Q: What does PBEsol give for the (010) surface of Mo3CoNi2Si3 (Imm2) (8.1 Å film)?
A: The E_surf is 2.00 J m-2.

Q: What does r2SCAN+SOC give for a (10-10)-oriented surface of Ti6SnSb2 (#189) (6.2 Å film) (remark: doubtful: it includes the strain energy of another functional's geometry)?
A: The E_surf is 1.59 J m-2.

Task: estimate the PBEsol result for a (11-20)-oriented surface of SrHgPb (#186) (10.0 Å film).
Answer: E_surf 0.68 J m-2

Task: estimate the EAM (force field) result for a (11-20)-oriented surface of Co4Pd2Ni (#160) (6.4 Å film).
Answer: E_surf 1.93 J m-2